DFT (PBEsol) predicts that cubic ZrO2 in Fm-3m has a relative energy vs. the Pca21 polymorph of 29.65 meV per atom.
DFT (LDA) gives anatase HfO2 a relative energy vs. the Pca21 polymorph of 75.71 meV per atom.
DFT (LDA) predicts that ZrSe2 in P4_2/nmc has a relative energy vs. the Pca21 polymorph of 147.5 meV per atom.